Calculations on Nb₂TaNa₃O₉ (Cmmm) with HSE06@PBE yield a theoretical minimum direct band gap of 3.969 eV.
With PBE0@PBE, we obtain for ordered Sn₀.₅Ge₀.₅S₂ (I-4) (+0.8% uniaxial deformation along [100]) a theoretical minimum direct band gap of 3.783 eV.
With HSE, we obtain for rock-salt LiCl (Fm-3m) (-2% biaxial strain in the (001) plane) a theoretical minimum direct band gap of 8.087 eV. In experiments on unstrained LiCl (NaCl structure, Fm-3m), the band gap is 9.4 eV.
Calculations on In₂O₃ (C2/m) with GGA-PBE yield a theoretical minimum direct band gap of 0.761 eV. Experiment gives In2O3 (Ia-3) a band gap of 2.61 eV.